Calculated properties

Calculations on an O atom (of a hydroxyl; neighbours In at 2.23 Å (which has 5 O), In at 2.31 Å (5 O), In at 2.38 Å (5 O); H at 0.980 Å; 0.98 Å from the defect) at interstitial H (charge +1; as a hydroxyl; nearest metals In at 2.6 Å, In at 2.7 Å, In at 2.8 Å, In at 2.9 Å and In at 2.9 Å) in In$_2$O$_3$ in the amorphous phase (broadening of 1 eV, energy axis shifted so the ZnO peak matches experiment) with LAK with a full core hole on r2SCAN geometries (remark: not checked against measurements; a learned potential made the glass) yield a X-ray absorption cross-section σ at O K-edge peak 1 of 2 of 1.07 Mb and an O K-edge XAS peak cross-section (peak 2 of 2) of 0.97 Mb.
Calculations on a recoiling Si atom in Si2N2O (sinoite structure, axes c < b < a, bonded to 3 N and 1 O, 200-atom cell at 0 K, kicked about 3° off the line of one of its bonds, away from that neighbour, 68° from pointing at a bonded neighbour, 81° from the c axis, on a line that passes 1.6 Å from the N atom 0.7 Å ahead, one trajectory after a recoil of 42.8 eV) with DFT (r2SCAN) (remark: not checked against measurements) yield an E$_{stored}$ (relaxed defect configuration) of 20.83 eV.
With optB88-vdW//rev-vdW-DF2, we obtain for the reaction Ru(dmbd)(CO)3* → Ru(dmbd)(CO)2* + CO* on Ru(10-15) precovered with 5.9 CO per nm² (1.69 nm² cell, dmbd: 2,3-dimethylbutadiene) (remark: the same calculation in rev-vdW-DF2 missed its lab check on clean surfaces' barriers; any barrier to entering the layer is left out; no saddle, and the path may rise further) a peak energy of the proposed reaction pathway with respect to the gaseous reactant of -4.01 eV.
Calculations on a Ga-site vacancy close to the Al$_2$O$_3$/In$_{0.5}$Ga$_{0.5}$As(001) interface (As-terminated substrate) (depth 5.4 Å in In$_{0.5}$Ga$_{0.5}$As from interface 2, the lower (001) In$_{0.5}$Ga$_{0.5}$As face, As-terminated, in contact with Al$_2$O$_3$, bonded to 4 As) with hybrid DFT (HSE06) (remark: one site in one model; the defect moves or rebonds away from this site) yield a net spin polarization N↑ − N↓ in charge state -1 of 0.00 Bohr magnetons and a R$_{min}$(As-As) across the vacancy (charge -1) of 2.47 angstrom.
With r2SCAN+rVV10, we obtain for an I atom (bonded to Ga of the surface) of reacted SiH2I2 (split into H2ISi (on As) and I (on Ga)) on bare GaAs(110) (coverage 0.74 per nm²) (remark: other products may be lower) an interatomic distance of the I-Ga bond (adsorbate to substrate) of 2.55 angstrom and a z coordinate relative to the highest non-hydrogen atom of the slab without adsorbate of 2.0 angstrom.
Calculations on Y$_{Sn}$ in tetragonal rutile tin dioxide (charge +1, spin 1, about C2v symmetry, nucleus: Sn with 6 O at 2.04 to 2.08 Å, 4.76 Å from the atom with the most spin, mean of 4 alike) with hybrid DFT (HSE06) (remark: the isotropic part lacks core polarization) yield an isotropic component of the tin-119 hyperfine tensor of 9.47 MHz and an axial component b of the tin-119 hyperfine tensor (A∥ = A$_{iso}$ + 2b) of -0.50 MHz.
With hybrid DFT (HSE06), we obtain for a double O substitution at adjacent upper and lower Se sites of an isolated 2H-MoSe$_2$ monolayer (remark: not checked against measurements) an E^f[D^0] with O$_2$ gas and solid Se as reservoirs of -2.53 eV.
With PBEsol ΔSCF on r2SCAN+rVV10 geometries, we obtain for a surface Si atom (bonded to 3 N, and to Cl of the adsorbate; 0.3 Å below the adsorbate-free surface's top heavy atom) beside the adsorbed product of the step SiCl3* → SiCl2* + Cl* (earlier: Si2Cl6 dissociates at its bond to SiCl3; SiCl3 = trichlorosilyl) on bare β-Si3N4(0001) (coverage 0.67 per nm²) (remark: its lab check passed, but had no case like this; the surface is metastable, as it has a lower form; the product may have lower forms) a Si 2p3/2 core ionization energy (relative to the vacuum level of the surface with no adsorbate, calibrated using one experimental peak) of 107.08 eV and a Si 2p3/2 binding energy shift relative to the substrate peak of 0.36 eV.
Calculations on the reaction Cu(P(CH3)3)(acac)* → Cu(acac)* + P(CH3)3* on Al-terminated θ-CuAl2(001) precovered with 2.7 CH3CH(CH2)CH3 per nm² (1.83 nm² cell, acac: acetylacetonate) with RPBE//rev-vdW-DF2 (remark: the saddle has no imaginary mode on a rigid slab; the surface itself rearranges; the search may have missed a lower arrangement of the layer; further bonds break past the saddle) yield an energy of the activated complex relative to the reactant in the gas phase of 0.97 eV.
Calculations on the etch step (*Si)3SiBr + Cl(g) → Si-Cl-Si, with the radical bridging the two atoms whose bond has parted (Cl• breaking the Si-Si back bond) on mono-Br-terminated Si(111), one Br per top-layer Si (A = 1.15 nm² per surface cell) with HSE06-D3(BJ)//r2SCAN+rVV10 with a CCSD(T) cluster correction (remark: not checked against measurements; the gas has taken charge in one state, which semilocal DFT tends to put too low; without the halogen atom's spin-orbit coupling) yield an E$_{ads}$ of the reactant prior to reaction (more negative = stronger binding) of -0.15 eV.
With DFT (r2SCAN), we obtain for O vacancy close to the Ge(110)/GeO$_2$ interface (interface 1, depth 4.4 Å into a-GeO$_2$, 2 germanium neighbors) (remark: one site in one model; the same calculation in HSE06 missed its lab check) a spacing of the (q/q−1) and (q+1/q) charge transition levels, U_eff = ε(q/q−1) − ε(q+1/q), at q = +1 of -1.18 eV.
Calculations on an H atom (of a hydroxyl; nearest O at 0.995 and 1.69 Å; its O has Ga at 1.97 Å (which has 4 O), In at 2.21 Å (6 O), In at 2.42 Å (6 O)) at interstitial H (charge +1; as a hydroxyl; nearest metals Ga at 2.3 Å, In at 2.6 Å, In at 2.6 Å, Ga at 2.7 Å and Ga at 2.7 Å) in amorphous In-Ga-O with In:Ga = 1:2 with DFT (r2SCAN) (remark: such values missed their lab check, which had only other elements; a learned potential made the glass) yield a ²H NMR quadrupolar coupling parameter C_Q of 0.201 MHz and an electric field gradient asymmetry parameter of 0.04.